Computed values

- galena (lead monosulfide): MS2 TO phonon at Γ 63.4 cm⁻¹; vs measured: zone-centre TO phonon 65 cm⁻¹ (cubic)